DFT results

crystal, case, functional, remark, result
a Ga vacancy near the interface of SiO2 on the polar faces of GaN, "6.0 Å into the GaN from interface 1, the Ga face, (0001), of GaN against SiO2, at a site bonded to 4 N", DFT-HSE06, one site in one model; this method missed its lab check, "Fermi contact coupling of 14N at the atom carrying the most spin, charge state -2 39.7 MHz"
O vacancy with 2 N in place of 2 O beside it near the interface of monoclinic HfO2(001) on amorphous SiO2, "0.2 Å from interface 1, on the monoclinic HfO2 side", DFT-HSE06, one site in one model; involves a charge at which two N have bonded as N2 or its anion; the defect moves or rebonds away from this site; this method missed its lab check, "Fermi contact coupling of 14N at the atom carrying the most spin, charge state +5 22.3 MHz"
nitrogen interstitial close to the SiO2/Si3N4 interface, "on the a-SiO2 side, 1.2 Å from interface 1, bonds: 1 N at charge +3, 3 Si at charge -3", DFT-HSE06, one site in one model; the defect moves or rebonds away from this site; this method missed its lab check, "Fermi contact coupling of 14N at the atom carrying the most spin, charge state 0 35.8 MHz"